First-principles data

Calculations on Ag3US4 (No. 13) with r2SCAN yield a magnetic moment of 0.00 μB per atom.
Calculations on Sc2PtAu (No. 225) with r2SCAN yield a N(E_F) with SOC of 0.54 per eV per atom.
With r2SCAN, we obtain for SrAgAlF6 (P-31c) an effective mass of electrons in the (001) plane of 0.58 mₑ and an electron effective mass along c of 0.66 mₑ.
Calculations on KEuVSe4 (No. 11) with HSE06 yield a theoretical band gap of 1.10 eV.
With r2SCAN, we obtain for Ag3IrCl2F6 (C2/m) a theoretical band gap with SOC of 0.00 eV.
With r²SCAN+rVV10, we obtain for ordered Cs1.5K0.5NaBi (No. 156) an energy separation between the two highest valence bands of 0.00 eV.
Calculations on Y2CoRhC (No. 123) with r2SCAN yield a volume dependence of the magnetic moment, ∂ln m/∂ln V of 1.54 and an inverse volume compressibility of 120 GPa.
With r²SCAN+U, we obtain for Ca2CrNb2O8 (No. 2) a formation energy of -2.97 eV/atom.
Calculations on LaNiRh (No. 187) with r2SCAN yield a formation energy of -0.50 eV/atom.
With r2SCAN, we obtain for KGeH2F8 (No. 2) an effective mass of electrons (8° from the normal to the a–c plane) of 7.5 mₑ and an electron mass 5° off the a-axis of 49 mₑ.
With r²SCAN+U+rVV10, we obtain for TlCuCoCl5 (No. 1) a Co 3d-band center vs. VBM (occupied states) of -3.17 eV, an electron occupation of the 3p subshell per chlorine atom of 5.5 and a Cl 3p-band center vs. VBM (occupied states) of -2.34 eV.
Calculations on LiGaBr4 (No. 14) with HSE06 yield a theoretical band gap of 4.72 eV.